Calculated properties

With DFT (r2SCAN), we obtain for the (11-20) surface of Zr2GaN in R3m (9.7 Å film) a mean nearest-neighbor separation of 2.304 Å, a slab thickness d between the centres of the outermost atoms of 8.096 Å and a shortest nearest-neighbor distance of 2.088 Å.
Calculations on Hg substituting for Ga (site 1 of 3) in m-GaTe (1 in 18) with mTASK yield a calculated largest gap near EF of 1.624 eV and a calculated ε(lowest unoccupied) − ε(highest occupied) of 0.000 eV. As measured, undoped GaTe (C2/m) has a band gap of 1.69 eV (298 K).
With hybrid DFT (HSE06), we obtain for a neutral Ag antisite on the Si site in La2Ag2SiSn in P3m1 (24-atom cell, from the pure elements) (remark: doubtful: it includes the strain energy of another functional's geometry) a formation energy E_f of 1.33 eV.
Calculations on VMo3S5Se3 in P3m1 with DFT (r2SCAN) yield a N(E) within ~0.4 eV of EF of 0.102 states/eV per atom, a spin polarization near the Fermi level of -45.92 % and a maximum spin magnetic moment on a single atom of 0.951 μ_B.
Calculations on a neutral missing Sc atom (4-fold site) in intermetallic Sc6RuCo in I4/mmm (32-atom cell) with HISS yield a N(E) within ~0.4 eV of EF of 0.434 states/eV per atom, a spin polarization near the Fermi level of 61.97 % and a maximum spin magnetic moment on a single atom of 1.636 μ_B.
With hybrid DFT (HSE06), we obtain for a (001)-oriented surface of sodium copper fluoride (NaCuF3) in Pnma (5.4 Å film) a mean nearest-neighbor separation of 1.958 Å, a slab thickness d between the centres of the outermost atoms of 4.140 Å and a shortest nearest-neighbor distance of 1.845 Å.
With hybrid DFT (HSE06), we obtain for Hg4MgSeTe4 in Imm2 a calculated band gap Eg of 0.31 eV.
With GFN1-xTB (tight binding), we obtain for ordered InP0.8Sb0.2 in I-4 a G_Hill of 20.34 GPa, a Young's modulus E in the Hill approximation of 55.11 GPa, an elastic tensor component C11 of 85.47 GPa, an elastic tensor component C12 of 49.36 GPa, an elastic tensor component C13 of 54.25 GPa and an elastic tensor component C33 of 82.92 GPa.
Calculations on a neutral missing Au atom in intermetallic NiAu2Zn in P4/mmm (32-atom cell, from the pure elements) with DFT-PBEsol yield a formation energy E_f of 1.26 eV.
With r²SCAN+D3(BJ), we obtain for a neutral S antisite on the Se site (site 1 of 4) in WNbS2Se2 in Cm (24-atom cell, from the pure elements) a formation energy E_f of -0.47 eV.
With DFT-PBEsol, we obtain for In substituting for Si in La2Ni2GeSi in P4mm (1 in 4) a N(E) within ~0.4 eV of EF of 0.834 states/eV per atom.
Calculations on InSb5Se4Te5 in Cm with TASK yield a calculated band gap Eg of 0.59 eV.